ScBN2 (space group Cm) by rev-vdW-DF2 => D_calc 3.636 g/cm³, average nearest-neighbor distance 1.712 Å, length of lattice vector a 14.50 Å, cell parameter along the b axis 2.877 Å, cell length c 5.744 Å, ∠(a, c) of the conventional cell 106.6 degrees
HfVTiN3 (space group P3m1) by DFT-PBEsol => D_calc 9.083 g/cm³, average nearest-neighbor distance 2.116 Å, length of lattice vector a 3.039 Å, cell length c 7.301 Å, mean V-site bond distance (CN = 6) 2.094 Å
HfZr2S6 (space group I4/mmm) by DFT-PBE => D_calc 5.023 g/cm³, average nearest-neighbor distance 2.701 Å, length of lattice vector a 4.417 Å, cell length c 18.75 Å, mean S-site bond distance (CN = 4) 2.705 Å
HfC (hafnium(IV) carbide) (space group P-6m2) by DFT-PBEsol => D_calc 12.37 g/cm³, average nearest-neighbor distance 2.344 Å, length of lattice vector a 3.201 Å, cell length c 2.883 Å, shortest Hf nearest-neighbor distance 2.344 Å [experiment: HfC (fcc, Fm-3m): density = 12.67 g/cm³]
CeTiO2S (space group P4/mmm) by DFT-PBE => D_calc 5.557 g/cm³, average nearest-neighbor distance 2.229 Å, length of lattice vector a 3.966 Å, cell length c 4.790 Å, mean Ce-site bond distance (CN = 12) 3.007 Å
Fe3Ge (space group Pm-3m) by DFT-PBE => D_calc 8.287 g/cm³, average nearest-neighbor distance 2.572 Å, length of lattice vector a 3.637 Å, mean Fe-site bond distance (CN = 12) 2.572 Å [experiment: a = 3.66 Å (cubic L1_2 (ε1))]
BaAu3Ga4 (space group P4/mmm) by DFT-PBE => D_calc 9.359 g/cm³, average nearest-neighbor distance 2.787 Å, length of lattice vector a 4.565 Å, cell length c 8.576 Å, mean first-shell distance at the Au site 2.711 Å
CaScFe4 (space group F-43m) by DFT-PBEsol => D_calc 5.995 g/cm³, average nearest-neighbor distance 2.609 Å, length of lattice vector a 6.991 Å, mean Sc-site bond distance (CN = 16) 2.930 Å
Mo2PtNi (space group Pmmm) by DFT-PBEsol => D_calc 13.32 g/cm³, average nearest-neighbor distance 2.565 Å, length of lattice vector a 2.658 Å, cell parameter along the b axis 3.956 Å, cell length c 5.285 Å, mean Mo-site bond distance (CN = 12) 2.701 Å
YNb (space group Pm-3m) by DFT-PBE => D_calc 6.434 g/cm³, average nearest-neighbor distance 3.124 Å, length of lattice vector a 3.607 Å, shortest Nb nearest-neighbor distance 3.124 Å
VInO3 (space group R3c) by DFT-PBE => D_calc 6.162 g/cm³, average nearest-neighbor distance 2.032 Å, length of lattice vector a 5.346 Å, cell length c 13.97 Å, mean V-site bond distance (CN = 6) 2.039 Å
rock-salt CsCl (space group Fm-3m) by DFT-PBEsol => D_calc 3.402 g/cm³, average nearest-neighbor distance 3.451 Å, length of lattice vector a 6.901 Å, mean Cs-site bond distance (CN = 6) 3.451 Å [experiment: density = 3.23 g/cm³ (halite type, high-temperature phase), a = 7.02 Å (halite type, high-temperature phase)]